Simulation summary

Cl/Ge(001)-(2×1), reaction SiH2(g) + Cl* → SiH2Cl* (insertion in a surface bond) at a surface Ge atom, lateral cell area of 2.56 nm² by r2SCAN+rVV10 (remark: not checked against measurements; a structure isn't fully relaxed) -> adsorption energy before reaction (negative if bound) -1.27 eV
hydroxylated α-cristobalite SiO2(101) (4.9 OH/nm², single silanols), etch step (*O)SiF2(CH3) + H2O(g) → *OH + SiF2(CH3)(OH)(g) (H2O breaking the last Si-O back bond), 1.63 nm² slab model by HSE06-D3(BJ)//r2SCAN+rVV10 with a ωB97M-V cluster correction (remark: not checked against measurements) -> adsorption energy before reaction (negative if bound) -0.65 eV, reaction energy (from the separated reactants to the separated products) 0.41 eV, reaction energy (from the separated reactants to the adsorbed products, before desorption) -0.29 eV, desorption energy of the gaseous product 0.70 eV
β-Si3N4(0001) with 6.0 NH2 and 6.0 NH per nm², etch step (*N)2(*NH)SiCl + HF(g) → (*N)2(*NH)SiF + HCl(g) (HF replacing Cl), 1.50 nm² cell by HSE06-D3(BJ)//r2SCAN+rVV10 with a ωB97M-V cluster correction (remark: not checked against measurements) -> adsorption energy before reaction (negative if bound) -0.77 eV
H/Si(100)-(2×1) with H-Si-Si-H dimers, etch step (*Si)2(*SiH)Si• + COF2(g) → (*Si)2(*SiH)SiF + COF(g) (the dangling bond taking F from COF2), 1.18 nm² slab model by HSE06-D3(BJ)//r2SCAN+rVV10 with a ωB97M-V cluster correction (remark: not checked against measurements) -> adsorption energy before reaction (negative if bound) -0.20 eV, reaction energy (from the separated reactants to the separated products) -0.53 eV, reaction energy (from the separated reactants to the adsorbed products, before desorption) -0.74 eV, desorption energy of the gaseous product 0.21 eV